We ran r²SCAN+rVV10 on rescaled PBEsol geometries on the solute Ru on the (111) surface of Cu in Fm-3m (unreconstructed, with the B step (close-packed, with a triangular microfacet), on the vicinal (332) surface with terraces 11.7 Å wide, one Ru per 7.6 Å of step, with Ru in place of a step-edge Cu atom) (remark: relaxed with another moment than this method's) and found that its μ(Ru) is 1.6 μ_B.
When Ru on V's site in V2AlC in P63/mmc is calculated with r2SCAN meta-GGA, the μ(Ru) is 0.0 μ_B, the defect relaxation volume is 1.2 Å3, the shortest Ru-C interatomic distance is 2.10 Å and the shortest Ru-Al interatomic distance is 2.63 Å.
We ran r2SCAN meta-GGA on Ru_Al at the (110) APB in RuAl in Pm-3m (1/2[1-11] translation, with the structure then moved off ideal parallel to the fault plane) and found that its magnetic moment of Ru at the site nearest the fault plane is 0.71 μ_B and its magnetic moment of Ru far from the fault is 1.42 μ_B.